Calculated properties

Fm-3m PbS(110) on Pm-3m K3AuO(110)
functional: r²SCAN+rVV10
work of separation: 0.75 J/m²
shortest distance across: 2.14 Å
interface dipole: 2.38 eV

junction between InAs and Mg₀.₀₆₂₅Zn₀.₉₃₇₅Te on InAs(110)
functional: HSE06+SOC
hole barrier from the first layer into the second: 0.155 eV
calculated first layer's gap: 0.300 eV
calculated second layer's gap: 2.002 eV

F-43m BeSe(100) on I-42d MgGeP2(001)
functional: r²SCAN+rVV10 with HSE06 band edges
valence offset (film less substrate): -0.80 eV
conduction offset (film less substrate): 0.45 eV

junction between In₀.₄₃₇₅Al₀.₁₈₇₅Ga₀.₃₇₅As and InP on InP(001)
functional: HSE06+SOC
electron barrier from the first layer into the second: 0.104 eV
hole barrier from the first layer into the second: 0.362 eV
calculated first layer's gap: 0.918 eV
calculated second layer's gap: 1.384 eV